Simulation summary

[LDA] a 5-layer stack of MoSe2 in AbA BcB CaC BcB CaC stacking, sites lettered from the bottom, anions in capitals (remark: not checked against measurements): energy of the valence band top measured from the vacuum level above = -5.215 eV, EC − E_vac,top = -4.401 eV
[LDA] a bilayer of MoSiGeN4 (N-Si-N-Mo-N-Ge-N from the bottom) on MoSiGeN4 (N-Ge-N-Mo-N-Si-N from the bottom) in AbBcBbA CbBaBbC stacking, sites lettered from the bottom, anions in capitals (remark: not checked against measurements): energy of the valence band top measured from the vacuum level above = -5.877 eV, EC − E_vac,top = -4.557 eV
[LDA] PtSSe (Se-Pt-S from the bottom) on SnS2 bilayer in AbC BcA stacking, stacking order: bottom → top, anions: uppercase, in-plane lattices: strained to match (remark: not checked against measurements): energy of the valence band top measured from the vacuum level above = -6.475 eV, EC − E_vac,top = -6.020 eV
[rev-vdW-DF2 with spin-orbit coupling] antiparallel-oriented GaTe bilayer (GaSe-type), AbbA-BaaB, stacking written from the bottom layer up, anion sites capitalized (remark: not checked against measurements): Ev relative to the top-surface vacuum level (maximum at k = 0.13 × ΓM from Γ) = -5.013 eV, layer-resolved VBM weight (layer 1, numbered bottom to top) = 50 %, layer-resolved VBM weight (layer 2, numbered bottom to top) = 50 %, CB edge position (M point) vs. top vacuum level = -4.302 eV, share of the CBM partial charge density in layer 1 from the bottom = 50 %, share of the CBM partial charge density in layer 2 from the bottom = 50 %
[HSE06 on r2SCAN+rVV10 geometries] AP-stacked CdI2-type ZnBr2-on-SnS2 bilayer in the AbC BaC registry, stacking order: bottom → top, anions: uppercase, in-plane lattices: strained to match (remark: not checked against measurements): Ev relative to the top-surface vacuum level (maximum at k = 0.32 × ΓM from Γ) = -7.390 eV, layer-resolved VBM weight (layer 1, numbered bottom to top) = 98 %, layer-resolved VBM weight (layer 2, numbered bottom to top) = 2 %, CB edge position (M point) vs. top vacuum level = -4.924 eV, share of the CBM partial charge density in layer 1 from the bottom = 99 %, share of the CBM partial charge density in layer 2 from the bottom = 1 %
[r2SCAN] an NbOI2-type monolayer of TaOBrI (Br above, I below), relaxed from a polar start (remark: not checked against measurements; it has no polar well): energy of the valence band top measured from the vacuum level above = -5.755 eV, EC − E_vac,top = -4.571 eV
[rev-vdW-DF2 with spin-orbit coupling] bilayer of GaSe-type Ga2SSe (S-Ga-Ga-Se from the bottom) on PtSe2 in AbC BaaB stacking, stacking order: bottom → top, anions: uppercase, in-plane lattices: strained to match (remark: not checked against measurements): E_VBM − E_vac (top-side vacuum, k at 0.21 of Γ→K) = -5.307 eV, layer-resolved VBM weight (layer 1, numbered bottom to top) = 83 %, layer-resolved VBM weight (layer 2, numbered bottom to top) = 17 %, EC − E_vac (vacuum above, CBM at k = Γ + 0.48(M − Γ)) = -4.196 eV, share of the CBM partial charge density in layer 1 from the bottom = 94 %, share of the CBM partial charge density in layer 2 from the bottom = 6 %
[LDA] bilayer PbCl2 with CdI2-type layers in parallel AbC BcA registry, stacking written from the bottom layer up, anion sites capitalized (remark: not checked against measurements): energy of the valence band top measured from the vacuum level above = -7.263 eV, EC − E_vac,top = -4.483 eV
[rev-vdW-DF2] van der Waals bilayer of MoSSe in AbA BcB registry with the S sides of its two S-Mo-Se layers facing each other, P⊥ = 1 GPa, sites bottom → top, anions uppercase (remark: not checked against measurements): energy of the valence band top measured from the vacuum level above = -4.793 eV, EC − E_vac,top = -3.979 eV
[HSE06 on r2SCAN+rVV10 geometries] Ga2S2Se quintuple layer of α-In2Se3 type (Se-Ga-S-Ga-S from the top), polar starting point (bottom metal in tetrahedra, top metal in octahedra), relaxed (remark: not checked against measurements): valence-band maximum (VBM) at Γ vs. vacuum above the slab = -6.603 eV, conduction band edge at Γ with respect to the vacuum level above the slab = -4.755 eV
[optB86b-vdW] bilayer of GaSe-type GaInS2 (S-Ga-In-S from the bottom) on ZrS2 in AbC BccB stacking, stacking order: bottom → top, anions: uppercase, in-plane lattices: strained to match (remark: not checked against measurements): energy of the valence band top measured from the vacuum level above = -6.686 eV, EC − E_vac,top = -5.775 eV
[rev-vdW-DF2 with spin-orbit coupling] a bilayer of GaSe-type Ga2SeTe (Se-Ga-Ga-Te from the bottom) on ZrSe2 in AbC AccA stacking, sites lettered from the bottom, anions in capitals, strained to a common lattice (remark: not checked against measurements; rough, as the gap is nearly or fully closed): valence-band maximum (VBM) at Γ vs. vacuum above the slab = -4.666 eV, layer-resolved VBM weight (layer 1, numbered bottom to top) = 0.00 %, layer-resolved VBM weight (layer 2, numbered bottom to top) = 100 %, CB edge position (M point) vs. top vacuum level = -4.679 eV, share of the CBM partial charge density in layer 1 from the bottom = 99 %, share of the CBM partial charge density in layer 2 from the bottom = 1 %